DFT results

α-CaF2, +1.5% uniaxial strain along [001], other dimensions held by HSE06@PBE -> computed band gap 9.37 eV [observed: unstrained CaF2 (Fm-3m): band gap 12.5 eV]